With r²SCAN, we obtain for SmLa2O4Cl (P4/mmm, #123) a lowest optical phonon at the zone centre (negative if imaginary) of 24.07 cm⁻¹. With HSE06, we obtain for NbMo5 (Cmmm) a lowest optical phonon at the zone centre (negative if imaginary) of 171.5 cm⁻¹.